First-principles data

With CCSD(T)//ωB97X-D3(BJ), we obtain for CHF2CHCF3⁻ formation by electron attachment to gas-phase CF3CHFCHF2 with loss of a neutral fluorine atom (parent molecule: 1,1,1,2,3,3-hexafluoropropane) (remark: not checked against measurements) a thermodynamic threshold (T = 0 K) of 2.32 eV.

With ωB97M-V//ωB97X-D3(BJ), we obtain for the gas-phase dissociative ionization e⁻ + ZnEt(NEt2) → Zn(NEt2) + C2H5⁺ + 2 e⁻ (remark: not checked against measurements) a thermodynamic threshold (T = 0 K) of 11.03 eV.

With PBE0-D3(BJ)//ωB97X-D3(BJ), we obtain for the gas-phase dissociative ionization e⁻ + SiF(OMe)2 → Si(OMe)2 + F⁺ + 2 e⁻ (remark: not checked against measurements) a thermodynamic threshold (T = 0 K) of 21.96 eV.

Calculations on the gas-phase dissociative electron attachment e⁻ + SiMe(OH) → Si(OH) + CH3⁻ with r2SCAN-D4//ωB97X-D3(BJ) (remark: not checked against measurements) yield a thermodynamic threshold (T = 0 K) of 3.06 eV.

Calculations on dissociative electron capture by gaseous MnO(OH)2 to give Mn(OH)2 + O⁻ with r2SCAN-D4//ωB97X-D3(BJ) (remark: not checked against measurements; the double hybrid and the other functionals disagree) yield a thermodynamic threshold (T = 0 K) of 2.48 eV.

Calculations on the gas-phase dissociative ionization e⁻ + BrF5 → BrF4⁺ + F + 2 e⁻ with ωB97M-V//ωB97X-D3(BJ) (remark: not checked against measurements) yield a thermodynamic threshold (T = 0 K) of 13.18 eV.

With ωB97M-V//ωB97X-D3(BJ), we obtain for dissociative electron capture by gaseous BF3(NH3) to give BF2(NH3) + F⁻ (remark: not checked against measurements) a thermodynamic threshold (T = 0 K) of 4.09 eV.

With B2GP-PLYP-D3(BJ)//ωB97X-D3(BJ), we obtain for GeF3⁻ formation by electron attachment to gas-phase GeHF3 with loss of a neutral hydrogen atom (remark: not checked against measurements) a thermodynamic threshold (T = 0 K) of -0.15 eV.

With r2SCAN-D4//ωB97X-D3(BJ), we obtain for the gas-phase ion-pair formation e⁻ + GeMe2(tBu) → GeMe2⁻ + tBu⁺ + e⁻ (remark: not checked against measurements) a thermodynamic threshold (T = 0 K) of 7.72 eV.

Calculations on the gas-phase dissociative electron attachment e⁻ + SiEt(NMe2)2 → SiEt(NMe2)⁻ + NMe2 with ωB97M-V//ωB97X-D3(BJ) (remark: not checked against measurements) yield a thermodynamic threshold (T = 0 K) of 2.31 eV.

With ωB97M-V//ωB97X-D3(BJ), we obtain for the gas-phase dissociative ionization e⁻ + AlMe(iPr) → Al(iPr)⁺ + CH3 + 2 e⁻ (remark: not checked against measurements) a thermodynamic threshold (T = 0 K) of 8.94 eV.

Calculations on the gas-phase dissociative electron attachment e⁻ + ScEtCl2 → ScCl2⁻ + C2H5 with B2GP-PLYP-D3(BJ)//ωB97X-D3(BJ) (remark: not checked against measurements) yield a thermodynamic threshold (T = 0 K) of 1.38 eV.

Calculations on the gas-phase dissociative electron attachment e⁻ + SnMeI2 → SnMeI⁻ + I with PBE0-D3(BJ)//ωB97X-D3(BJ) (remark: not checked against measurements) yield a thermodynamic threshold (T = 0 K) of 0.16 eV.

Calculations on the ionizing collision of an electron with a free SnCl3(OH) molecule producing SnCl2(OH) + Cl⁺ + 2e with B2GP-PLYP-D3(BJ)//ωB97X-D3(BJ) (remark: not checked against measurements) yield a thermodynamic threshold (T = 0 K) of 16.43 eV.

With ωB97M-V//ωB97X-D3(BJ), we obtain for the gas-phase dissociative electron attachment e⁻ + SiMe3(NH2) → SiMe3⁻ + NH2 (remark: not checked against measurements) a thermodynamic threshold (T = 0 K) of 3.80 eV.

Calculations on the gas-phase ion-pair formation e⁻ + nHexNH2 → NH2CH2CH2CH2CH2⁺ (rearranged) + C2H5⁻ + e⁻ (parent molecule: hexylamine) with r2SCAN-D4//ωB97X-D3(BJ) (remark: not checked against measurements) yield a thermodynamic threshold (T = 0 K) of 9.02 eV.

With ωB97M-V//ωB97X-D3(BJ), we obtain for the GeO⁻ + OH channel of dissociative attachment to GeO(OH) in the gas phase (remark: not checked against measurements) a thermodynamic threshold (T = 0 K) of 1.41 eV.

With B2GP-PLYP-D3(BJ)//ωB97X-D3(BJ), we obtain for the gas-phase dissociative ionization e⁻ + MoO2Cl2(NHMe2) → MoO2Cl2⁺ + HNMe2 + 2 e⁻ (remark: not checked against measurements) a thermodynamic threshold (T = 0 K) of 12.97 eV.

Calculations on MoClBr3⁺ formation from gas-phase MoCl2Br3 (e⁻ + MoCl2Br3 → MoClBr3⁺ + Cl + 2e⁻) with ωB97M-V//ωB97X-D3(BJ) (remark: not checked against measurements) yield a thermodynamic threshold (T = 0 K) of 10.37 eV.

With PBE0-D3(BJ)//ωB97X-D3(BJ), we obtain for the gas-phase dissociative ionization e⁻ + GeCl(NMe2)2 → Ge(NMe2)2 + Cl⁺ + 2 e⁻ (remark: not checked against measurements) a thermodynamic threshold (T = 0 K) of 15.31 eV.

Calculations on the gas-phase dissociative electron attachment e⁻ + GeHMe2Cl → GeHMe2⁻ + Cl with B2GP-PLYP-D3(BJ)//ωB97X-D3(BJ) (remark: not checked against measurements) yield a thermodynamic threshold (T = 0 K) of 3.16 eV.

With ωB97M-V//ωB97X-D3(BJ), we obtain for the gas-phase dissociative electron attachment e⁻ + GaCl2(Me-amd) → GaCl2⁻ + Me-amd (Me-amd: N,N'-dimethylacetamidinato) (remark: not checked against measurements) a thermodynamic threshold (T = 0 K) of 1.00 eV.

Calculations on the gas-phase dissociative electron attachment e⁻ + InMe2(OSiMe3) → InMe2⁻ + OSiMe3 with PBE0-D3(BJ)//ωB97X-D3(BJ) (remark: not checked against measurements) yield a thermodynamic threshold (T = 0 K) of 2.87 eV.

With ωB97M-V//ωB97X-D3(BJ), we obtain for the polar dissociation of an isolated SiBr3I molecule to SiBr2I⁺ and Br⁻ by electron impact (remark: not checked against measurements) a thermodynamic threshold (T = 0 K) of 7.87 eV.